Crystal	Symmetry	Theory	avg. intralayer hole eff. mass [mₑ]
Tl4V2O7	No. 166	DFT (r2SCAN)	0.48
Y2CBr2	P-3m1	r2SCAN+rVV10	1.42
YSeCl	No. 59	r2SCAN+rVV10	0.51
InGaPS	No. 164	r2SCAN+rVV10	2.05